Calculated properties

Formula & Symmetry & Case & Method & E$_{strained}$ − E$_{unstrained}$ [meV per atom] & Average in-plane stress (tensile positive) [GPa] \\
\hline
Li$_{2}$Cu$_{2}$NCl & Immm & +1.5% biaxial strain in (010), no Poisson relaxation & GGA-PBEsol & 1.565 & 1.007 \\